Calculated properties

r²SCAN gives tetragonal NdGdCu2O2S2 [P4mm, #99] an electron effective mass of 0.41 m₀. r²SCAN gives NaPa2WO8 [Cmmm] an electron effective mass of 6.40 m₀. r²SCAN gives Ba2CaOsN4 [Pmmn] an electron effective mass of 2.90 m₀. r²SCAN predicts that tetragonal Na4OIBr [I4mm, #107] has an electron effective mass of 0.33 m₀. r²SCAN predicts that triclinic AgCu(SeO4)2 [P-1, #2] has an electron effective mass of 4.80 m₀. r²SCAN predicts that La3Sc5O12 [Ia-3d] has an electron effective mass of 0.96 m₀. r2SCAN+U+rVV10 predicts that monoclinic KCoScCl6 [C2, #5] has an electron effective mass of 26.00 m₀. r2SCAN+rVV10 gives BaGeSe3 [P21/c] an electron effective mass of 0.74 m₀. r2SCAN+U predicts that CdNi2AsO6 [P1] has an electron effective mass of 7.70 m₀. r2SCAN+U gives orthorhombic Y4Mo4O11 [Pbam, #55] an electron effective mass of 4.30 m₀. r²SCAN gives Li2P2S6 [C2/m] an electron effective mass of 1.60 m₀. r²SCAN gives Rb2K4Zn2O5 [C2/m] an electron effective mass of 0.45 m₀. r²SCAN predicts that tetragonal Cu10Mn2Sb4S13 [I-42m, #121] has an electron effective mass of 0.91 m₀. r²SCAN gives triclinic K3NS2O6·H2O [P-1, #2] an electron effective mass of 0.55 m₀. r²SCAN predicts that monoclinic Na3HoSc2Se6 [C2/m, #12] has an electron effective mass of 0.70 m₀. r2SCAN+rVV10 predicts that monoclinic BaAu2GeSe2S2 [C2, #5] has an electron effective mass of 0.40 m₀. r2SCAN+rVV10 predicts that triclinic AgSeO3 [P-1, #2] has an electron effective mass of 2.90 m₀. r²SCAN predicts that orthorhombic AgZr2F11 [Ibam, #72] has an electron effective mass of 4.30 m₀. r²SCAN predicts that SrMgO2 [Pnma] has an electron effective mass of 0.39 m₀. r²SCAN gives TlGeAsO6 [P312] an electron effective mass of 0.19 m₀. r²SCAN predicts that wurtzite-derived Mg2PN3 has an electron effective mass of 0.41 m₀. r2SCAN+rVV10 predicts that monoclinic C16H6S6 [C2/c, #15] has an electron effective mass of 7.60 m₀. r²SCAN gives monoclinic Rb2Cr4O13 [P21/c, #14] an electron effective mass of 21.00 m₀. r2SCAN+U predicts that trigonal RbMnScF6 [P312, #149] has an electron effective mass of 0.69 m₀. r²SCAN gives hexagonal RaZn(CO3)F2 [P63/m, #176] an electron effective mass of 0.50 m₀. r2SCAN+rVV10 gives cubic anhydrous ammonia [P213, #198] an electron effective mass of 0.51 m₀. r²SCAN gives tetragonal LiBaAgSiS4 [I-4, #82] an electron effective mass of 0.49 m₀. r2SCAN+U predicts that CoRh2O4 [Fd-3m] has an electron effective mass of 0.58 m₀. r²SCAN gives monoclinic RbNa2GeF8 [P2/m, #10] an electron effective mass of 16.00 m₀. r2SCAN+rVV10 gives monoclinic Sn2GeTe3 [Pm, #6] an electron effective mass of 0.20 m₀. r2SCAN+U gives triclinic CsV2MoO8 [P-1, #2] an electron effective mass of 1.90 m₀. r2SCAN+U gives CoMnO3 [C2/m] an electron effective mass of 2.00 m₀.